Simulation summary

4H-SiC in P63mc, vacancy of C next to a vacancy of Si, 4H polytype, charge -1, spin 1/2, on the quasi-cubic site of C and the quasi-cubic site of Si, about Cs symmetry
functional: DFT-HSE06
net spin magnetization summed over all C sites: 0.97 electrons
net spin magnetization summed over all Si sites: 0.03 electrons

α-quartz O2Si in P3221, #154, complex of a C-for-Si substitution and the O vacancy (CSi–VO), defect charge +1, electron spin 1/2, point symmetry ~C1
functional: r2SCAN on HSE06 geometries
remark: this charge is never the stable one
net spin magnetization summed over all C sites: 0.02 electrons
net spin magnetization summed over all O sites: 0.27 electrons
net spin magnetization summed over all Si sites: 0.71 electrons